DFT results

AlGa₂Pd₄Ca(10-10) slab (R-3m), t_film = 5.0 Å by r2SCAN meta-GGA => work function φ 3.93 eV
AgTi, (101)-oriented film, roughly 14 Å in thickness, outermost Ag sites occupied by Cd by r2SCAN meta-GGA => work function φ 4.10 eV
GaRu₅Ti₄(1 1 0) slab (P4/mmm), t_film = 8.6 Å by r2SCAN meta-GGA => work function φ 4.57 eV
HfZrCu6 (R-3), (11-20) surface, 3.7 Å film by HSE06 hybrid DFT => work function φ 4.56 eV
RuSrPF(1 0 0) slab (P4/nmm), t_film = 14.0 Å by r2SCAN meta-GGA => work function φ 3.50 eV
YHf4Co5 (P4/mmm), (101) surface, 9.2 Å film by HSE06 hybrid DFT => work function φ 3.64 eV
ordered NiGe₀.₅Si₀.₅(0 1 0) slab (Pmc2₁), t_film = 16.9 Å by DFT (PBEsol) => work function φ 4.44 eV
Ti₂Ba₃O₆(1 0 1) slab (I4/mmm), t_film = 11.7 Å by optPBE-vdW => work function φ 2.38 eV